Calculated properties

Within SCAN+rVV10, a neutral O interstitial in intermetallic RuRh3Al4 (Pmmm) (32-atom cell, from the pure elements) (remark: doubtful: it includes the strain energy of another functional's geometry) is found to have a formation energy of 0.66 eV.

A neutral Ga-on-P antisite (site 3 of 7) in Ga4Al4NP7 (Cm) (32-atom cell, from the pure elements) was studied in MACE-MPA-0 (machine-learned potential), where its formation energy equals 2.02 eV.

Within PET-MAD-S 1.6 (machine-learned potential), a neutral La vacancy (site 2 of 2) in La2YSc (Cm) (36-atom cell, from the pure elements) is found to have a formation energy of 1.38 eV.

Within r²SCAN, a neutral Hg-on-Se antisite defect (site 2 of 3) in mercury zinc selenide Hg2Zn3Se5 (Cm) (30-atom cell, from the pure elements) is found to have a formation energy of 2.35 eV.

Within GGA-PBEsol, a neutral Mo vacancy defect (site 2 of 7) in intermetallic W3Mo13 (Amm2) (32-atom cell, Mo-rich) (remark: doubtful) is found to have a formation energy of 3.02 eV.

Within optB86b-vdW, a neutral Hf vacancy defect (site 2 of 4) in hafnium carbide Hf7C3 (R-3m) (30-atom cell, Hf-rich) (remark: doubtful: it includes the strain energy of another functional's geometry) is found to have a formation energy of 7.84 eV.

A neutral Zr-on-Ga antisite defect in intermetallic Zr4CuGa (I422) (24-atom cell, from the pure elements) was studied in GGA-PBEsol, where its formation energy equals 2.20 eV.

Within r²SCAN, a neutral Mn vacancy defect (next to 6 Co and 6 Ni) in intermetallic Mn3Co4Ni5 (Amm2) (24-atom cell, from the pure elements) (remark: doubtful) is found to have a formation energy of 2.47 eV.

A neutral O vacancy defect (3-fold site) in strontium scandium oxide Sr2Sc2O5 (C2/m) (36-atom cell, from the pure elements) was studied in r²SCAN, where its formation energy equals 6.88 eV.

Within GGA-PBEsol, a neutral Ni interstitial in 6H-Ba3CaRu2O9 (30-atom cell, from the pure elements) (remark: not the ground state) is found to have a formation energy of 1.53 eV.

A neutral Pt vacancy defect (site 2 of 4) in hafnium platinum antimonide Hf2Pt9Sb (P4/mmm) (24-atom cell, from the pure elements) was studied in r2SCAN+rVV10 (remark: doubtful: it includes the strain energy of another functional's geometry), where its formation energy equals 2.23 eV.

A neutral Al vacancy defect (site 2 of 2) in intermetallic HfZr12Al3 (P4/mmm) (32-atom cell, from the pure elements) was studied in SevenNet-0 (machine-learned potential), where its formation energy equals 2.75 eV.

Within DFT-LDA, a neutral Mn-on-Ti antisite defect in intermetallic TiMoMn4 (F-43m) (24-atom cell, from the pure elements) (remark: doubtful: it includes the strain energy of another functional's geometry) is found to have a formation energy of 1.07 eV.

Within PET-OMAD-S (machine-learned potential), a neutral Ca vacancy defect (16-fold site) in intermetallic Ca3PtZn8 (R-3m) (48-atom cell, from the pure elements) is found to have a formation energy of 1.90 eV.

A neutral Ag vacancy defect (12-fold site) in intermetallic Ag6Sn5 (C2/m) (33-atom cell, Ag-rich) was studied in GGA-PBEsol, where its formation energy equals 0.66 eV.

Within OFR2, a neutral Ra vacancy defect in RaHN (I4mm) (24-atom cell, from the pure elements) (remark: doubtful: it includes the strain energy of another functional's geometry) is found to have a formation energy of 3.84 eV.

Within MACE-MPA-0+D3(BJ) (machine-learned potential), a neutral Te vacancy defect in CdZn2STe2 (C222) (24-atom cell, from the pure elements) is found to have a formation energy of 1.81 eV.

Within GGA-PBEsol, a neutral Ca self-interstitial in calcium nickel gallium carbide Ca2Ni2GaC (Immm) (24-atom cell, from the pure elements) is found to have a formation energy of 2.08 eV.

A neutral Y-on-Sc antisite defect in intermetallic YScPd2 (Fm-3m) (32-atom cell, from the pure elements) was studied in DFT-LDA, where its formation energy equals 0.02 eV.

Within r2SCAN-L, a neutral Te vacancy defect (next to 3 Sb) in ScSbSeTe2 (C2/m) (30-atom cell, from the pure elements) (remark: doubtful: it includes the strain energy of another functional's geometry) is found to have a formation energy of 1.22 eV.

Within r²SCAN, a neutral Sb vacancy defect in InGa3As3Sb (R3m) (32-atom cell, from the pure elements) is found to have a formation energy of 0.89 eV.

Within optPBE-vdW, a neutral S self-interstitial in hafnium zirconium sulfide HfZrS4 (C2/c) (36-atom cell, from the pure elements) (remark: doubtful: it includes the strain energy of another functional's geometry) is found to have a formation energy of 1.35 eV.

Within PET-MAD-S 1.6 (machine-learned potential), a neutral Pt-on-Mg antisite in MgScPtCu (F-43m) (32-atom cell, from the pure elements) is found to have a formation energy of -0.04 eV.

A neutral Ni vacancy defect in intermetallic Mg2NiAg (Fm-3m) (32-atom cell, from the pure elements) was studied in optB88-vdW (remark: doubtful: it includes the strain energy of another functional's geometry), where its formation energy equals 0.43 eV.